With r2SCAN, we obtain for interstitial O near the SiO2/4H-SiC interfaces on both polar faces (model 3) (1.0 Å into the amorphous SiO2 from interface 1, the Si face, (0001), of 4H-SiC against SiO2, bonded to 2 Si at charge 0, bonded to 2 Si at charge -2) (remark: one site in one model; one charge is only metastable; the defect moves or rebonds away from this site; the same calculation in HSE06 missed its lab check) a position of the 0/-2 charge transition level relative to the valence-band maximum of 4H-SiC of 3.13 eV. Calculations on a Cl atom (bonded to Hf of the surface; accepting an H bond from O) of reacted HCl (split into Cl (on Hf) and H (on O)) on HfO2(001) (monoclinic, hydroxylated, bridging OH at 7.6 nm⁻²) (coverage 0.95 per nm²) with HSE06 ΔSCF on r2SCAN+rVV10 geometries (remark: its lab check passed, but had no case like this; other products may be lower) yield a binding energy Eb of the chlorine 2p3/2 level with respect to the vacuum level of the surface without adsorbates (calibrated to one measured line) of 203.13 eV. With rev-vdW-DF2, we obtain for an ordered monolayer of the alcohol C12H26O (R-OH → RO* + H*, R = dodecyl, H* on a surface anion) on bare (001) surface of the monoclinic polymorph of ZrO2 (3.73 molecules per nm², 1 per cell) (remark: this kind of calculation missed its lab check; such tilts were far too large) an angle between the chain axis and the surface normal of 49 deg. Calculations on the oxidation by H2O2 in water of the Si-C bond of SiF3-CH2SiH3, a molecular model of SiC or SiCO (3 further explicit waters, etchant at 1 mol/L, multistep oxidation) with ωB97M-V/C-PCM//B3LYP-D4 (remark: this method missed its lab check; in ωB97M-V/SMD it lies below a neighboring minimum, so is no barrier from that side) yield an activation free energy ΔG‡ from the isolated reactants to TS1 at 25 °C (H transfer with formation of the Si-O bond) of 50.3 kJ/mol. Calculations on the reaction O-H* + SiH2(NMe2)2 → O-SiH2(NMe2)* + HNMe2 (first ligand exchange) on α-cristobalite SiO2(101) at a hydroxyl coverage of 4.9 nm⁻² (one OH per silanol Si) (1.63 nm² cell) with r2SCAN+rVV10 yield a vacuum-aligned highest occupied eigenvalue of the initial slab of -8.31 eV and an energy of the slab's lowest unoccupied state relative to the vacuum level before reaction of -1.60 eV. With LAK on r2SCAN geometries, we obtain for MgZnO2 (space group 26, Pmc2₁) with an Ga concentration of 6.6×10²⁰ cm⁻³ on Zn sites (3.12% of them) (ordered alloy, periodic array of neutral dopants, at the undoped r2SCAN lattice, no spin-orbit coupling) (remark: not checked against measurements) a folding-corrected band slope dE/dk at the Fermi surface relative to the undoped band's of 1, a spectral weight of the band crossing EF after unfolding of 98 %, a Ga contribution to the band at the Fermi level of 2.4 % and a host band weight on the substitution site before doping (at the Fermi surface) of 1.0 %. Calculations on *AlH3 + *NiCl2 → *AlH3Cl + *NiCl on Al-terminated NiAl(100) with optB88-vdW//rev-vdW-DF2 (remark: the same calculation in rev-vdW-DF2 missed its lab check) yield an E_act vs. separately adsorbed reactants of 0.48 eV. With HSE06, we obtain for polar orthorhombic (Pca21) HfO2 with Y on 3.12% of the cation sites and F on 1.56% of the anion sites (stress-free, one quasi-random Hf31YO63F cell, single domain, axis 1 the long one and 3 along the polarization as counted from fluorite) (remark: not checked against measurements) a piezoelectric tensor element e33 of -1.27 C m⁻², a piezoelectric tensor element e31 of -1.82 C m⁻², a piezoelectric tensor element e32 of -1.39 C m⁻², a piezoelectric tensor element e15 of -0.31 C m⁻² and a piezoelectric tensor element e24 of 0.53 C m⁻². Calculations on a Zn atom (bonded to 4 O; to 5 O without the defect; 2.96 Å from the defect) at interstitial H (charge -1; as H on metal; nearest metals Zn at 1.7 Å, Ga at 1.7 Å, Zn at 2.7 Å, Zn at 3.0 Å and Zn at 3.1 Å) in amorphous oxide of Ga and Zn in the atomic ratio 1:2 with r2SCAN (remark: not checked against measurements; a learned potential made the glass; usually not the lowest form at this charge; without the cell's charged background, about 0.2 eV higher per unit of positive charge; with the core hole its sign may differ) yield an initial-state chemical shift of the Zn 1s binding energy from its mean in the defect-free film of 0.00 eV and an initial-state zinc 1s core-electron binding energy minus that of the same atom without the defect of 0.11 eV. Calculations on Nb in place of one Ru atom 4.4 Å below the Ru(10-11) surface with rev-vdW-DF2 yield a signed vertical distance of Nb above the clean slab's top atoms of -4.35 angstrom, a distance of Nb from the ideal lattice position of 0.03 angstrom, a r(Nb–nearest Ru) of 2.67 angstrom, a Bader effective charge of Nb of 1.19 e and a maximum atomic displacement d_max in the host of 0.06 angstrom. With r2SCAN on HSE06 geometries, we obtain for a Pd-on-Si substitution in beta-Si3N4 (charge -3, spin 1/2, about C1 symmetry, nucleus: Pd with 4 N at 2.01 to 2.26 Å and 1 Si at 2.41 Å, part of the defect and with the most spin) (remark: transition-metal guests' couplings missed their lab check; the orbital term is left out, and may be large) a ¹⁰⁵Pd isotropic hyperfine parameter a of -19.6 MHz and an anisotropic hyperfine parameter b for ¹⁰⁵Pd (A∥ = a + 2b) of 27.9 MHz. With r2SCAN ΔSCF, we obtain for the mean line of the regular Si atoms 3 to 5.5 Å from the metal in the amorphous SiO2 in a stack of Pt(111)/amorphous SiO2/Pt(111) stack (remark: one small model of the interface; the stack has a lower, rebuilt form; the oxide's binding energies are probably too high) a Si 2p core-electron binding energy (CEBE) from the Fermi level, with one-line calibration to experiment of 102.68 eV. With ωB97M-V/SMD//B3LYP-D4, we obtain for the cleavage of the Si–Ge bond by aqueous HF2⁻ in the SiH2(GeH3)-GeH3 cluster model of SiGe (no further explicit waters, etchant at 1 mol/L, associative path) (remark: this method missed its lab check; with so few waters the separated reactants lie too high, so the etchant seems too reactive) an electronic energy of the pre-reaction complex with respect to the separated reactants of -5.8 kJ/mol, a TS1 electronic energy relative to the free reactants (Si-F bond forms) of 27.2 kJ/mol, an electronic energy of the first intermediate (adduct) relative to the separated reactants of 17.2 kJ/mol, a relative electronic energy of TS2 (Si-Ge scission, separated reactants as zero) of 26.0 kJ/mol, an electronic energy of IM2 (bond cleaved, new group attached to the centre) with respect to the isolated reactants of 19.8 kJ/mol and a ΔEel of the H-transfer transition state TS3 vs. separated reactants of 32.5 kJ/mol. With HSE06 on r2SCAN geometries, we obtain for an O atom (of a hydroxyl; neighbours Zn at 2.10 Å (which has 4 O), In at 2.15 Å (5 O), In at 2.23 Å (5 O); H at 1.016 and 2.27 Å; 1.02 Å from the defect) at two interstitial H from a split H2 (charge 0; as one H on metal and a hydroxyl; the metals nearest to either H are Zn at 1.8 Å, In at 2.0 Å, Zn at 2.5 Å, In at 2.6 Å and In at 2.6 Å) in amorphous oxide of In and Zn in the atomic ratio 2:1 (remark: such values missed their lab check; a learned potential made the glass; the sign means little, as η is near 1) a ¹⁷O C_Q of -2.55 MHz and an electric field gradient asymmetry parameter of 0.97. Calculations on an O atom (bonded to 2 In and 1 Ga; 3.44 Å from the defect) at interstitial H (charge -1; as H on metal; nearest metals Zn at 1.6 Å, Ga at 1.8 Å, In at 2.8 Å, In at 3.1 Å and In at 3.3 Å) in amorphous In-Ga-Zn oxide (In:Ga:Zn = 2:1:2) with LAK on r2SCAN geometries (remark: such values missed their lab check; a learned potential made the glass; usually not the lowest form at this charge) yield a ¹⁷O C_Q of 5.38 MHz. With r2SCAN, we obtain for Ir migration along the Σ5 (210)[001] symmetric tilt grain boundary in fcc Rh (remark: this method missed its lab check; may depend on the cell's width) an activation energy in the easiest direction minus the bulk value of -1.85 eV and an activation enthalpy of s·δ·Dgb relative to volume diffusion, lowest-energy direction of -1.88 eV. With RPBE//rev-vdW-DF2, we obtain for the surface reaction Mo(CH2CHCH2)4(ads) + H(ads) → Mo(CH2CHCH2)3(ads) + CH3CHCH2(ads) on Mo(110) bearing 11.4 preadsorbed H per nm² (1.75 nm² cell) (remark: the barrier may be too high, as the path starts above the reactants' lowest state; an earlier saddle may be higher) an E_act vs. separately adsorbed reactants of 2.03 eV. With DD-r2SCAN, we obtain for substitutional vanadium in diamond (C) (net spin 1 μB at charge 0 and 2 μB at charge -1) an ε(−/0) − Ev of 3.05 eV and an Ec − ε(−/0) of 2.54 eV. Calculations on oxygen vacancy near the SiO2/Si(001) interface (5.9 Å into the amorphous SiO2 from interface 1, total charge +1, reaction: Si-H-Si → Si-Si + H on a nearby anion) with r2SCAN (remark: one path at one site in one model; only H's modes are counted; not checked against measurements) yield a change in forward barrier height due to zero-point energy, for hydrogen of -0.085 eV, a zero-point vibrational energy (ZPVE) correction to the forward barrier height, deuterium case of -0.060 eV, a ΔE_ZPE,rev (H) of -0.155 eV, a ΔE_ZPE,rev (D) of -0.110 eV, a ZPE correction to ΔE_rxn with ordinary hydrogen (protium) of 0.071 eV and a ZPE(final state) − ZPE(initial state), D isotope of 0.050 eV. Calculations on monoclinic HfO2 (P21/c) with compensating vacancies on 1.56% of the O sites and 6.25 cat.% Y successively filling adjacent cation planes perpendicular to the b axis of the polar phase (stress-free, Hf30Y2O63 cell) with r2SCAN+rVV10 (remark: not checked against measurements) yield a K_VRH of 188 GPa and a Hill average of the shear modulus, μH of 98 GPa. With HISS + transition-state theory with a kT/h prefactor, we obtain for a regular Si-Si bond near the interface of SiO2 on Si0.75Ge0.25(001) strained to Si (1.5 Å into the Si0.75Ge0.25 from interface 1, total charge 0, reaction: Si-Si + H2 → Si-H + H-Si) (remark: one path at one site in one model; not checked against measurements) a decadic logarithm of the forward rate constant in 1/s, corrected for zero-point energy, at 125 °C of -1.7, a decadic logarithm of the forward rate constant in 1/s, corrected for zero-point energy, at 400 °C of 4.5, a log10 of the backward rate constant in s⁻¹, including ZPE correction, at 125 °C of -5.9 and a log10 of the backward rate constant in s⁻¹, including ZPE correction, at 400 °C of 2.0. Calculations on a Ca–Ge defect pair (Ca_Al–Ge_Al) in α-Al2O3 [#167] (charge +2, spin 1, about C1 symmetry) with r2SCAN on HSE06 geometries yield a sum of Al atomic spin populations of -0.03 electrons, a sum of Ca atomic spin populations of 0.03 electrons, a sum of Ge atomic spin populations of 0.00 electrons and a sum of O atomic spin populations of 2.00 electrons. Calculations on the CF2O adsorbate on Pt(111) with detailed balance with unit sticking on r2SCAN+rVV10//rev-vdW-DF2 (remark: the same calculation in rev-vdW-DF2 missed its lab check on binding energies) yield a log10 of the rate constant for desorption in s⁻¹ at 200 °C of 12.1, a log10 of the rate constant for desorption in s⁻¹ at 300 °C of 12.4 and a log10 of the rate constant for desorption in s⁻¹ at 400 °C of 12.7. With HSE06 on r2SCAN geometries, we obtain for an O atom (bonded to 2 Ga and 1 Zn; 3.52 Å from the defect) at an O vacancy holding one H (charge -1; as H on metal; the missing O was bonded to 2 Ga and 2 Zn; nearest metals Zn at 1.6 Å, Ga at 1.8 Å, Ga at 2.1 Å, Zn at 2.2 Å and Ga at 3.2 Å) in amorphous oxide of Ga and Zn in the atomic ratio 5:1 (remark: such values missed their lab check; a learned potential made the glass; metals trap two of the electrons) a ¹⁷O C_Q of -2.57 MHz.